Calculations on monoclinic ordered Zr₀.₉₃₇₅Ti₀.₀₆₂₅Si (space group Cm, no. 8) with r2SCAN yield a density of 5.53 g/cm³, an energy above competing phases of 8 meV/atom, a cohesive energy of 6.11 eV/atom and a states at Fermi level of 0.23 per eV per atom.
Calculations on orthorhombic NbRb₃Te₂Se₂ (space group Pnma, no. 62) with r²SCAN+rVV10 yield a shear modulus of 7 GPa and a Young's modulus of 18 GPa.
Calculations on hexagonal CoCrGe (space group P6₃/mmc, no. 194) with r2SCAN yield an energy of formation of -0.08 eV/atom.
With the study of adsorption in HSE06+D4 (starting from r²SCAN's structures), we obtain for orthorhombic Pt₂Ti (110) (space group Immm, no. 71) an adsorption energy of O by HSE06+D4 of -0.21 eV.
With r2SCAN, we obtain for the (0001) surface of Sr3GaN3 (space group P63/m) a semilocal electron affinity of 2.74 eV and a semilocal ionisation energy of 3.63 eV.
Calculations on pyrochlore Ti₂Tb₂O₇ (211) with r²SCAN+rVV10 (remark: 4f levels left out) yield a semilocal ionisation energy of 6.81 eV and a semilocal electron affinity of 3.51 eV.
With r2SCAN, we obtain for monoclinic Al₂Ga₂Mn₃ (311̄) (space group C2/m, no. 12) a surface energy of 1.24 J/m2.
Calculations on the (10-10) surface of Ta3AlC2 (space group P63/mmc) with BEEF-vdW, on RPBE's structures yield an adsorption energy of CO by BEEF-vdW of -1.40 eV.
Calculations on Ba16Mn7SnI48 (space group P-1) with r²SCAN+U+rVV10 yield a shear modulus of 9 GPa and a Young's modulus of 24 GPa.
With PBEsol, we obtain for cubic Al₁₆Ru₇Sc₆ (space group Fm3̄m, no. 225) a volume of 15.9 Å³/atom.
With G0W0@HSE06, we obtain for hübnerite (WMnO₄) (start: HSE06) a band gap by G0W0 from HSE06 of 3.87 eV, a least direct gap within one spin by G0W0 from HSE06 of 3.97 eV, a splitting of the conduction edge between the spins by G0W0 from HSE06 of 0.00 eV and a splitting of the valence edge between the spins by G0W0 from HSE06 of 0.00 eV.
Calculations on SrCaTbBiO6 (space group P21) with r²SCAN+rVV10, without spin-orbit coupling, averaged at 300 K, over all directions yield a mean hole mass of 4.97 mₑ.
Calculations on monoclinic Zr₂S₃ (space group C2/m, no. 12) with r²SCAN+rVV10 yield an energy of formation of -1.89 eV/atom.
With r²SCAN+U, we obtain for monoclinic GeV₃O₉ (010) (space group Cc, no. 9) (remark: with the H2O split) an adsorption energy of H2O on a metal or metalloid ion of -2.03 eV and an adsorption energy of H2O on a metal or metalloid ion less that of NH3 of 0.14 eV.
With HSE06 with spin-orbit coupling where it matters, averaged at 300 K, over all directions, we obtain for CdZnTe2 (space group I-42d) a mean hole mass in HSE06 of 0.49 mₑ.
Calculations on PbMn24Si7O32F16 (space group Cm) with r²SCAN+U yield a bulk modulus of 113 GPa.
With r²SCAN+rVV10, we obtain for rhombohedral HfMgBr₆ (101̄1) (space group R3̄, no. 148) a surface energy of 0.20 J/m2.
Calculations on YAsP4 (space group P21/m) with r²SCAN+rVV10 yield a volume of 20.8 Å³/atom.
Calculations on hexagonal CdTi₂N (space group P6₃/mmc, no. 194) (nonmagnetic calculation) with r2SCAN yield an energy of formation of -1.12 eV/atom.
With r2SCAN, we obtain for He at an interstitial site (Heᵢ) in orthorhombic Au₂O₃ (space group Fdd2, no. 43) (remark: in a cell of 20 atoms) a binding energy of one added He atom of -0.99 eV and a volume that one added He atom takes up of 6.8 Å³.
With r2SCAN, we obtain for LaYMg4 (space group F-43m) a volume of 27.1 Å³/atom.
As measured, CoSn (P6/mmm) has a formation enthalpy of -30.1 kJ/mol (298 K). With PBEsol, we obtain for CoSn (space group P6/mmm) an energy of formation of -0.15 eV/atom.
Calculations on Sr3(BO3)2 (space group R-3c) with an optimally tuned hybrid (PBE-based) yield a tuned share of exact exchange at short range of 32.9 % and a spread of the Wannier function that it's tuned on of 1.08 Å².
Calculations on trigonal Mo₄W₃Nb₂ (space group P3̄m1, no. 164) with r2SCAN yield a bulk modulus of 267 GPa.